{"formula": "YRh4Ga2Al", "sg": "R-3m, #166", "case": "(10-10) face, 3.7 Å film", "xc": "HSE12s", "calculated energy band gap [eV]": 0.00}
{"formula": "TiV2Ir", "sg": "F-43m, #216", "case": "neutral Ti on the vanadium site (Ti_V) (next to 4 Ti and 4 V), 32-atom cell", "xc": "vdW-DF2", "density of states N(E) averaged over approximately EF ± 0.4 eV [states/eV per atom]": 0.880}